First-principles data

NiRb<sub>2</sub>H<sub>4</sub> in I4/mmm was studied in GGA-PBEsol (remark: without LO-TO splitting), where its top optical phonon equals 1847 cm-1.
Rb2Ag2ZrSe4 in C222 (at 1 GPa) was studied in HSE06 hybrid DFT, where its calculated smallest direct gap equals 2.957 eV and its median energy of the optical transitions equals 6.213 eV.
Au<sub>2</sub>MoNb<sub>2</sub> in I4/mmm was studied in RPA@r2SCAN, where its energy of formation equals -0.17 eV/atom.
Ag5Cu3 in P2/m (+1.6% biaxial strain in the (001) plane) was studied in rMGGAC (remark: doubtful: the run may have ended in a false, metastable or unconverged electronic or spin state), where its density of states within about 0.2 eV of the Fermi level equals 0.317 states/eV per atom.